HSE06 predicts that monoclinic KNaTl₂I₄ in P2/m (+1.5% axial strain in the [100] direction) has a calculated min. direct gap of 3.548 eV.
HSEsol predicts that orthorhombic InGa₆As₅Sb₂ in Imm2 (external pressure of 4.5 GPa) has a calculated min. direct gap of 0.838 eV.